First-principles data

Al₂Ge₂O₇ (space group #43) by r2SCAN -> total magnetic moment per atom 0.00 μB per atom
Ni₅Pt₃ (space group #71) by r2SCAN -> total magnetic moment per atom 0.67 μB per atom
Ti₂CBi₂ (space group #164) by r²SCAN+rVV10 -> total magnetic moment per atom 0.00 μB per atom
Cs₂La₂AsS₂ (space group #166) by optB86b-vdW -> total magnetic moment per atom 0.07 μB per atom
SrLa2IrO6 (space group P21/c) by r2SCAN -> total magnetic moment per atom 0.00 μB per atom
Y₈Rh₅O₈(OH)₄Se₄S₄ (space group #10) by r²SCAN+D4 (remark: the magnetic order is undecided) -> total magnetic moment per atom 0.02 μB per atom
TiV₂CrTc₂ (space group #65) by r2SCAN (remark: the magnetic order is undecided) -> total magnetic moment per atom 0.20 μB per atom
LiAgAuTaO₄ (space group #13) by HSE06 -> total magnetic moment per atom 0.00 μB per atom